Simulation summary

Crystal; Space group; System; Functional; Remark; Electron effective mass [m_e]
SnAu2F8; P-1; sheet, 1 layer; r²SCAN+D3(BJ)-ATM; doubtful; 2.58